Calculated properties

Compound & Symmetry & System & Functional & Remark & Result \\
\hline
Zr₃Ga & Pm3̄n & - & SCAN & - & ΔH_f -0.4 eV per atom \\
Zr₂FeRh & P4/mmm & - & GAM & - & lowest zone-center optical phonon frequency (negative if imaginary) 116.8 cm^-1 \\
SrIrZn & P-6m2 & - & r2SCAN meta-GGA & - & product of resistivity and electron mean free path in the ab plane 14.24 10⁻¹⁶ Ω m²; ρλ figure of merit for c-axis transport 44.75 10⁻¹⁶ Ω m² \\
Cs2K2Cd4As3P & Cm & - & DFT (PBEsol) & - & V/N 31 Å3/atom \\
Mn₆AlGa₂Si₃ & Immm & - & r2SCAN meta-GGA & doubtful & ΔH_f -0.2 eV per atom \\
Mg₂NiN₂ & C2/m & +3% (001) biaxial strain & DFT (PBEsol) & without LO-TO splitting & highest optical phonon frequency at Γ 720 cm^-1 \\
Cd2Sb2O7 & Fd-3m & - & r2SCAN meta-GGA & - & calculated lowest direct bandgap 1.434 eV \\
Hf₃IrAl₃Si₂ & P6̄2m & - & HSE06 hybrid DFT & doubtful: it includes the strain energy of another functional's geometry & ΔH_f -0.8 eV per atom \\